{"compound": "intralayer interstitial N in free-standing monolayer SnSe2 (1T phase)", "method": "r2SCAN+rVV10+SOC", "remark": "the same atoms are lower as another defect; such values missed their lab check", "(2+/+) CTL above the VBM [eV]": -0.44, "(2+/+) CTL below the CBM [eV]": 1.52, "vacuum-referenced (+2/+1) charge transition level [eV]": -6.74, "(+/0) CTL above the VBM [eV]": -0.02, "donor ionization energy (+/0) [eV]": 1.10, "vacuum-referenced (+1/0) charge transition level [eV]": -6.32}
{"compound": "Si2CN4", "space_group": "Aea2", "system": "In on Si's site", "method": "r2SCAN with HSE06 band edges", "remark": "an unsure finite-size correction; the carriers may be the host's own; a charge may not be stable; the host's gap may be too narrow; this method missed its lab check", "(-/3-) CTL above the VBM [eV]": 5.20, "(-/3-) CTL below the CBM [eV]": 0.58}
{"compound": "substitutional P on the S site in freestanding 1T-ZrS2 monolayer", "method": "dielectric-dependent range-separated hybrid r2SCAN", "remark": "such values missed their lab check", "(2+/+) CTL above the VBM [eV]": 0.81, "(2+/+) CTL below the CBM [eV]": 2.05, "vacuum-referenced (+2/+1) charge transition level [eV]": -6.70, "(+/-) CTL above the VBM [eV]": 1.22, "(+/-) CTL below the CBM [eV]": 1.64, "vacuum-referenced (+1/-1) charge transition level [eV]": -6.29}
{"compound": "β-Si3N4", "space_group": "P63/m", "system": "Ti on Si's site, net spin 0 μB at charge 0 and 1 μB at charge -1", "method": "HSE06 hybrid DFT", "acceptor ionization energy (0/-) [eV]": 3.58, "(0/-) CTL below the CBM [eV]": 2.19}
{"compound": "monoclinic hafnium oxide", "system": "molybdenum substitutional on hafnium, total magnetization (μB): 1 for q = -3, 0 for q = -4, metastable minimum for q = -3", "method": "HSE06 hybrid DFT", "remark": "one charge is never the lowest (negative U)", "(3-/4-) CTL above the VBM [eV]": 5.59, "(3-/4-) CTL below the CBM [eV]": 0.13}
{"compound": "aluminum antimonide", "space_group": "F-43m", "system": "interstitial silicon", "method": "DD-RSH-CAM", "remark": "a lower state may be missing; spin-orbit coupling matters here, and is left out; this method missed its lab check", "(0/2-) CTL above the VBM [eV]": 1.45, "(0/2-) CTL below the CBM [eV]": 0.34}
{"compound": "cubic diamond (carbon)", "system": "hafnium at a substitutional site, net magnetization 0 μB (q = 0), 1 μB (q = -1)", "method": "DD-r2SCAN", "acceptor ionization energy (0/-) [eV]": 5.16, "(0/-) CTL below the CBM [eV]": 0.43}
{"compound": "anatase titanium dioxide", "system": "interstitial argon", "method": "DD-RSH-CAM", "remark": "the carriers may be the host's own; a lower state may be missing; the guest may have taken a host atom's site; this method missed its lab check", "(2+/0) CTL above the VBM [eV]": 2.79, "(2+/0) CTL below the CBM [eV]": 1.87}
{"compound": "alpha-Ga2O3", "space_group": "R-3c", "system": "interstitial P", "method": "DD-RSH-CAM", "remark": "a lower state may be missing; the host's gap may be too wide; this method missed its lab check", "(3+/+) CTL above the VBM [eV]": 4.94, "(3+/+) CTL below the CBM [eV]": 0.96, "(+/-) CTL above the VBM [eV]": 5.63, "(+/-) CTL below the CBM [eV]": 0.28}
{"compound": "Re on Hf's site beside a vacancy of S in free-standing monolayer 1T-HfS2", "method": "dielectric-dependent range-separated hybrid r2SCAN", "remark": "such values missed their lab check", "(2+/+) CTL above the VBM [eV]": 1.39, "(2+/+) CTL below the CBM [eV]": 1.67, "vacuum-referenced (+2/+1) charge transition level [eV]": -6.11, "(+/0) CTL above the VBM [eV]": 1.73, "donor ionization energy (+/0) [eV]": 1.32, "vacuum-referenced (+1/0) charge transition level [eV]": -5.76}
{"compound": "hafnon (hafnium silicate)", "system": "boron substitutional on silicon", "method": "HSE06 hybrid DFT", "remark": "a charge may not be stable; the host's gap may be too narrow; not checked against measurements", "acceptor ionization energy (0/-) [eV]": 1.17, "(0/-) CTL below the CBM [eV]": 6.05}
{"compound": "InGaZnO4", "space_group": "P2/m", "system": "Hg on Ga's site, with its cations ordered, in its lowest form at each charge", "method": "r2SCAN meta-GGA", "remark": "not checked against measurements", "acceptor ionization energy (0/-) [eV]": 0.57, "shift per unit pressure of the (0/-1) defect level measured from the valence band edge, ET − EV [meV/GPa]": 4, "pressure derivative of the (0/-1) level depth below the conduction-band minimum [meV/GPa]": 16}
{"compound": "Zn on Ga's site in free-standing monolayer GaS", "method": "dielectric-dependent range-separated hybrid r2SCAN", "remark": "such values missed their lab check", "(+/0) CTL above the VBM [eV]": 1.25, "donor ionization energy (+/0) [eV]": 3.05, "vacuum-referenced (+1/0) charge transition level [eV]": -6.09, "acceptor ionization energy (0/-) [eV]": 1.81, "(0/-) CTL below the CBM [eV]": 2.48, "vacuum-referenced (0/-1) charge transition level [eV]": -5.52}
{"compound": "c-indium oxide", "system": "rhenium substitutional on indium, minimum-energy configuration at every charge state", "method": "DD-r2SCAN", "remark": "not checked against measurements", "(3+/2+) CTL above the VBM [eV]": 1.76, "shift per unit pressure of the (+3/+2) defect level measured from the valence band edge, ET − EV [meV/GPa]": -26, "pressure derivative of the (+3/+2) level depth below the conduction-band minimum [meV/GPa]": 62}
{"compound": "Re on B's site in free-standing monolayer h-BN", "method": "r2SCAN+rVV10", "remark": "such values missed their lab check", "(+/0) CTL above the VBM [eV]": 1.41, "vacuum-referenced (+1/0) charge transition level [eV]": -4.63, "acceptor ionization energy (0/-) [eV]": 4.57, "vacuum-referenced (0/-1) charge transition level [eV]": -1.47}
{"compound": "rhodium atom replacing molybdenum in a free-standing 2H-MoTe2 monolayer", "method": "r2SCAN+rVV10", "remark": "such values missed their lab check", "(2+/+) CTL above the VBM [eV]": -0.37, "(2+/+) CTL below the CBM [eV]": 1.54, "vacuum-referenced (+2/+1) charge transition level [eV]": -5.44, "(+/0) CTL above the VBM [eV]": 0.26, "donor ionization energy (+/0) [eV]": 0.91, "vacuum-referenced (+1/0) charge transition level [eV]": -4.81}